Simulation summary

With r²SCAN + SOC, we obtain for Bi2CoHf6 (P-62m) (r2SCAN-relaxed structure) a Fermi velocity averaged over the Fermi surface of 3.95 ×10⁵ m/s. Calculations on Zn2Ca (Imma) (r2SCAN-relaxed structure, a < b < c) with HSE06 yield a Fermi velocity averaged over the Fermi surface of 7.89 ×10⁵ m/s. With r²SCAN + SOC, we obtain for Pd2YSi (Pnma) (r2SCAN-relaxed structure, c < b < a) a Fermi velocity averaged over the Fermi surface of 3.50 ×10⁵ m/s. Calculations on SnIrZr (P-62m) (r2SCAN-relaxed structure) with HSE06 yield a Fermi velocity averaged over the Fermi surface of 7.68 ×10⁵ m/s.